Formula & Case & Functional & Remark & Result \\
\hline
gaseous Ru(EtCp)(CO)2 & name: dicarbonyl(ethylcyclopentadienyl)ruthenium & G0W0@ωB97X-D3(BJ)//ωB97X-D3(BJ) & not checked against measurements & IE of occupied level 7, numbered from the top with degenerate levels merged 9.7 eV; IE of occupied level 8, numbered from the top with degenerate levels merged 9.9 eV; IE of occupied level 9, numbered from the top with degenerate levels merged 10.4 eV; IE of occupied level 10, numbered from the top with degenerate levels merged 12.6 eV; IE of occupied level 11, numbered from the top with degenerate levels merged 12.8 eV; IE of occupied level 12, numbered from the top with degenerate levels merged 13.5 eV \\
gaseous AsOBr3 & name: tribromooxoarsenic & G0W0@ωB97X-D3(BJ)//ωB97X-D3(BJ) & - & IE of occupied level 7, numbered from the top with degenerate levels merged 14.9 eV; IE of occupied level 8, numbered from the top with degenerate levels merged 19.4 eV \\
gaseous NbF4(NHMe) & name: tetrafluoro(methylamido)niobium & G0W0@ωB97X-D3(BJ)//ωB97X-D3(BJ) & not checked against measurements & IE of occupied level 7, numbered from the top with degenerate levels merged 15.6 eV; IE of occupied level 8, numbered from the top with degenerate levels merged 15.7 eV; IE of occupied level 9, numbered from the top with degenerate levels merged 16.0 eV; IE of occupied level 10, numbered from the top with degenerate levels merged 16.6 eV; IE of occupied level 11, numbered from the top with degenerate levels merged 17.3 eV; IE of occupied level 12, numbered from the top with degenerate levels merged 17.6 eV \\
gaseous PMe2(tBu) & name: (tert-butyl)dimethylphosphine & G0W0@ωB97X-D3(BJ)//ωB97X-D3(BJ) & - & IE of occupied level 7, numbered from the top with degenerate levels merged 13.8 eV; IE of occupied level 8, numbered from the top with degenerate levels merged 14.2 eV; IE of occupied level 9, numbered from the top with degenerate levels merged 14.9 eV; IE of occupied level 10, numbered from the top with degenerate levels merged 15.2 eV; IE of occupied level 11, numbered from the top with degenerate levels merged 15.6 eV; IE of occupied level 12, numbered from the top with degenerate levels merged 16.9 eV \\
gaseous AlH(SMe) & name: hydrido(methanethiolato)aluminium & G0W0@ωB97X-D3(BJ)//ωB97X-D3(BJ) & not checked against measurements & IE of occupied level 7, numbered from the top with degenerate levels merged 13.6 eV; IE of occupied level 8, numbered from the top with degenerate levels merged 14.0 eV; IE of occupied level 9, numbered from the top with degenerate levels merged 15.2 eV; IE of occupied level 10, numbered from the top with degenerate levels merged 15.3 eV; IE of occupied level 11, numbered from the top with degenerate levels merged 20.3 eV; IE of occupied level 12, numbered from the top with degenerate levels merged 24.2 eV \\
gaseous Ni(EtCp)H & name: (ethylcyclopentadienyl)hydridonickel & G0W0@ωB97X-D3(BJ)//ωB97X-D3(BJ) & not checked against measurements & IE of occupied level 7, numbered from the top with degenerate levels merged 10.0 eV; IE of occupied level 8, numbered from the top with degenerate levels merged 10.8 eV; IE of occupied level 9, numbered from the top with degenerate levels merged 11.2 eV; IE of occupied level 10, numbered from the top with degenerate levels merged 11.7 eV; IE of occupied level 11, numbered from the top with degenerate levels merged 11.8 eV; IE of occupied level 12, numbered from the top with degenerate levels merged 11.9 eV \\
gaseous AlH(vinyl) & name: hydrido(vinyl)aluminium & G0W0@ωB97X-D3(BJ)//ωB97X-D3(BJ) & not checked against measurements & IE of occupied level 7, numbered from the top with degenerate levels merged 14.3 eV; IE of occupied level 8, numbered from the top with degenerate levels merged 16.0 eV; IE of occupied level 9, numbered from the top with degenerate levels merged 18.9 eV; IE of occupied level 10, numbered from the top with degenerate levels merged 24.1 eV \\
gaseous GeMeCl2 & name: dichloro(methyl)germanium & G0W0@ωB97X-D3(BJ)//ωB97X-D3(BJ) & not checked against measurements & IE of occupied level 7, numbered from the top with degenerate levels merged 13.0 eV; IE of occupied level 8, numbered from the top with degenerate levels merged 13.3 eV; IE of occupied level 9, numbered from the top with degenerate levels merged 13.5 eV; IE of occupied level 10, numbered from the top with degenerate levels merged 15.3 eV; IE of occupied level 11, numbered from the top with degenerate levels merged 16.9 eV; IE of occupied level 12, numbered from the top with degenerate levels merged 17.5 eV \\
gaseous Hf(tBu)(OMe)3 & name: (tert-butyl)trimethoxohafnium & G0W0@ωB97X-D3(BJ)//ωB97X-D3(BJ) & not checked against measurements & IE of occupied level 7, numbered from the top with degenerate levels merged 13.2 eV; IE of occupied level 8, numbered from the top with degenerate levels merged 14.5 eV; IE of occupied level 9, numbered from the top with degenerate levels merged 14.9 eV; IE of occupied level 10, numbered from the top with degenerate levels merged 15.1 eV; IE of occupied level 11, numbered from the top with degenerate levels merged 15.3 eV; IE of occupied level 12, numbered from the top with degenerate levels merged 15.5 eV \\
gaseous SeH(OSiMe3) & name: hydrido(trimethylsiloxo)selenium & G0W0@ωB97X-D3(BJ)//ωB97X-D3(BJ) & - & IE of occupied level 7, numbered from the top with degenerate levels merged 13.7 eV; IE of occupied level 8, numbered from the top with degenerate levels merged 14.2 eV; IE of occupied level 9, numbered from the top with degenerate levels merged 14.4 eV; IE of occupied level 10, numbered from the top with degenerate levels merged 14.6 eV; IE of occupied level 11, numbered from the top with degenerate levels merged 15.0 eV; IE of occupied level 12, numbered from the top with degenerate levels merged 16.5 eV \\
gaseous Mo(acac)3 & name: tris(acetylacetonato)molybdenum & G0W0@ωB97X-D3(BJ)//ωB97X-D3(BJ) & not checked against measurements & IE of occupied level 7, numbered from the top with degenerate levels merged 10.7 eV; IE of occupied level 8, numbered from the top with degenerate levels merged 11.0 eV; IE of occupied level 9, numbered from the top with degenerate levels merged 12.0 eV; IE of occupied level 10, numbered from the top with degenerate levels merged 12.5 eV; IE of occupied level 11, numbered from the top with degenerate levels merged 12.5 eV; IE of occupied level 12, numbered from the top with degenerate levels merged 12.9 eV \\
gaseous Pt(CO)2(PF3) & name: dicarbonyl(trifluorophosphine)platinum & G0W0@ωB97X-D3(BJ)//ωB97X-D3(BJ) & not checked against measurements & IE of occupied level 7, numbered from the top with degenerate levels merged 16.4 eV; IE of occupied level 8, numbered from the top with degenerate levels merged 17.1 eV; IE of occupied level 9, numbered from the top with degenerate levels merged 17.5 eV; IE of occupied level 10, numbered from the top with degenerate levels merged 18.8 eV; IE of occupied level 11, numbered from the top with degenerate levels merged 19.4 eV; IE of occupied level 12, numbered from the top with degenerate levels merged 19.5 eV \\
gaseous GeMe2Br2 & name: dibromodimethylgermane & G0W0@ωB97X-D3(BJ)//ωB97X-D3(BJ) & - & IE of occupied level 7, numbered from the top with degenerate levels merged 15.2 eV; IE of occupied level 8, numbered from the top with degenerate levels merged 17.0 eV \\
gaseous MoO2Cl2 & name: dichlorodioxomolybdenum & G0W0@ωB97X-D3(BJ)//ωB97X-D3(BJ) & not checked against measurements & IE of occupied level 7, numbered from the top with degenerate levels merged 15.1 eV; IE of occupied level 8, numbered from the top with degenerate levels merged 15.2 eV; IE of occupied level 9, numbered from the top with degenerate levels merged 15.5 eV; IE of occupied level 10, numbered from the top with degenerate levels merged 15.8 eV; IE of occupied level 11, numbered from the top with degenerate levels merged 25.5 eV; IE of occupied level 12, numbered from the top with degenerate levels merged 29.2 eV \\
gaseous AsCl2(NEtMe) & name: dichloro(ethylmethylamino)arsine & G0W0@ωB97X-D3(BJ)//ωB97X-D3(BJ) & - & IE of occupied level 7, numbered from the top with degenerate levels merged 12.9 eV; IE of occupied level 8, numbered from the top with degenerate levels merged 13.1 eV; IE of occupied level 9, numbered from the top with degenerate levels merged 13.6 eV; IE of occupied level 10, numbered from the top with degenerate levels merged 13.8 eV; IE of occupied level 11, numbered from the top with degenerate levels merged 14.4 eV; IE of occupied level 12, numbered from the top with degenerate levels merged 14.8 eV \\
gaseous Ir(acac)(cod) & name: (acetylacetonato)(1,5-cyclooctadiene)iridium & G0W0@ωB97X-D3(BJ)//ωB97X-D3(BJ) & not checked against measurements & IE of occupied level 7, numbered from the top with degenerate levels merged 9.6 eV; IE of occupied level 8, numbered from the top with degenerate levels merged 10.6 eV; IE of occupied level 9, numbered from the top with degenerate levels merged 11.1 eV; IE of occupied level 10, numbered from the top with degenerate levels merged 11.4 eV; IE of occupied level 11, numbered from the top with degenerate levels merged 12.2 eV; IE of occupied level 12, numbered from the top with degenerate levels merged 12.2 eV \\
gaseous SiPhF2 & name: difluoro(phenyl)silicon & G0W0@ωB97X-D3(BJ)//ωB97X-D3(BJ) & not checked against measurements & IE of occupied level 7, numbered from the top with degenerate levels merged 13.1 eV; IE of occupied level 8, numbered from the top with degenerate levels merged 14.3 eV; IE of occupied level 9, numbered from the top with degenerate levels merged 15.1 eV; IE of occupied level 10, numbered from the top with degenerate levels merged 15.2 eV; IE of occupied level 11, numbered from the top with degenerate levels merged 15.2 eV; IE of occupied level 12, numbered from the top with degenerate levels merged 15.5 eV \\
gaseous TaCl3Br2 & name: dibromotrichlorotantalum & G0W0@ωB97X-D3(BJ)//ωB97X-D3(BJ) & not checked against measurements & IE of occupied level 7, numbered from the top with degenerate levels merged 12.9 eV; IE of occupied level 8, numbered from the top with degenerate levels merged 13.0 eV; IE of occupied level 9, numbered from the top with degenerate levels merged 13.5 eV; IE of occupied level 10, numbered from the top with degenerate levels merged 13.5 eV; IE of occupied level 11, numbered from the top with degenerate levels merged 13.9 eV; IE of occupied level 12, numbered from the top with degenerate levels merged 14.3 eV \\
gaseous Al(EtCp)Me & name: (ethylcyclopentadienyl)(methyl)aluminium & G0W0@ωB97X-D3(BJ)//ωB97X-D3(BJ) & not checked against measurements & IE of occupied level 7, numbered from the top with degenerate levels merged 12.3 eV; IE of occupied level 8, numbered from the top with degenerate levels merged 12.5 eV; IE of occupied level 9, numbered from the top with degenerate levels merged 13.0 eV; IE of occupied level 10, numbered from the top with degenerate levels merged 13.4 eV; IE of occupied level 11, numbered from the top with degenerate levels merged 13.5 eV; IE of occupied level 12, numbered from the top with degenerate levels merged 13.7 eV \\
gaseous SiH2(NMe3) & name: dihydrido(trimethylamine)silicon & G0W0@ωB97X-D3(BJ)//ωB97X-D3(BJ) & - & IE of occupied level 7, numbered from the top with degenerate levels merged 15.1 eV; IE of occupied level 8, numbered from the top with degenerate levels merged 17.0 eV; IE of occupied level 9, numbered from the top with degenerate levels merged 18.1 eV \\
gaseous GeBrI3 & name: bromotriiodogermane & G0W0@ωB97X-D3(BJ)//ωB97X-D3(BJ) & not checked against measurements & IE of occupied level 7, numbered from the top with degenerate levels merged 21.5 eV; IE of occupied level 8, numbered from the top with degenerate levels merged 22.5 eV; IE of occupied level 9, numbered from the top with degenerate levels merged 24.7 eV \\
gaseous GeClI & name: chloroiodogermylene & G0W0@ωB97X-D3(BJ)//ωB97X-D3(BJ) & not checked against measurements & IE of occupied level 7, numbered from the top with degenerate levels merged 21.3 eV; IE of occupied level 8, numbered from the top with degenerate levels merged 25.1 eV \\
gaseous CH2FBr & name: bromofluoromethane & G0W0@ωB97X-D3(BJ)//ωB97X-D3(BJ) & - & IE of occupied level 7, numbered from the top with degenerate levels merged 18.3 eV \\
gaseous CF2BrI & name: bromodifluoroiodomethane & G0W0@ωB97X-D3(BJ)//ωB97X-D3(BJ) & - & IE of occupied level 7, numbered from the top with degenerate levels merged 16.6 eV; IE of occupied level 8, numbered from the top with degenerate levels merged 18.6 eV; IE of occupied level 9, numbered from the top with degenerate levels merged 20.0 eV \\